Computed values

## TiN (100), bare, reaction C4H9S* → C4H8 + SH* at a full inhibitor layer of butanethiol (bound by BuSH → C4H9S* + ½ H2; 5.6 per nm²), 1.78 nm² cell
r²SCAN+rVV10 results
H–S bond length of the newly formed bond in the product: 1.36 Å